Computed values

Sc3Se2S2 (C2/m), +2% biaxial strain in the (001) plane; PBEsol (remark: without LO-TO splitting); highest zone-center phonon frequency 305 cm⁻¹
monoclinic BeIn2SnAs2P2 (C2), under 2 GPa; HISS+SOC (remark: without LO-TO splitting); highest zone-center phonon frequency 562 cm⁻¹